Computed values

Within GGA-PBE, an isolated sheet of Ga2SeS (ε_biax = +2% in plane) (remark: doubtful) is found to have an EA of 4.21 eV.

Within GGA-PBE, an isolated sheet of Zn2NBr (keeping the Zn2NCl lattice) (remark: doubtful) is found to have an EA of 3.48 eV.